First-principles data

Formula & Case & Functional & Remark & Result \\
\hline
amorphous HfO2 on amorphous In3GaZn2O8 & mean line of the regular Ga atoms inside the amorphous In3GaZn2O8 in a stack & HSE06 ΔSCF & one small model of the interface & offset of the Ga 2p binding energy, referenced to the amorphous In3GaZn2O8 VBM, from the vacuum-referenced value for GaCl3 vapor -11.26 eV \\
one Ir atom on a free-standing trigonal-prismatic (1H) WSe2 monolayer missing one Se atom from its upper face & where it lands from below & r2SCAN+rVV10 & - & QTAIM charge of Ir -0.11 e; m_Hirshfeld(Ir) 0.61 μB; spin moment of the whole cell (N↑ − N↓) 1 μB; shortest Ir-Se distance 2.33 Å; shortest Ir-W distance 2.68 Å \\
aqueous-phase reaction in which HO2⁻ oxidizes the Ge-Ge bond of the germanium model cluster GeH2(GeH3)-GeH3 & 3 further explicit waters, etchant at 1 mol/L, one-step oxidation & LC-ωPBE-D3(BJ)/SMD//B3LYP-D4 & this method missed its lab check; ωB97M-V's barriers for Ge and SiGe are far above those from measured etch rates & ΔG‡(25 °C, largest rise from reactants or any earlier minimum) 148.7 kJ/mol; base-10 logarithm of the per-bond Eyring rate in s⁻¹ at 25 °C and an etchant concentration of 1 mol L⁻¹ -13.3 \\
HfO2 in the tetragonal P42/nmc structure with Ca replacing 6.25% of the cations, charge-balanced by vacancies on 3.12% of the O sites & clamped to the polar phase's (001) plane at 0% biaxial strain, in its own lowest orientation, one quasi-random Hf30Ca2O62 cell & DFT-LDA & not checked against measurements; the tetragonal cell is distorted, and is tetragonal only on average & average high-frequency dielectric constant ε_∞ 5.03 \\